Calculated properties

- low-density amorphous structure of InGaZnO$_{4}$ at 5.24 grams per cubic centimetre, O atom (bonded to 1 In and 3 Zn at 1.92 to 2.17 Å), defect-free quenched configuration #5: HSE06 on r2SCAN geometries (remark: such values missed their lab check; a learned potential made the glass) ¹⁷O quadrupolar coupling constant C_Q -2.37 MHz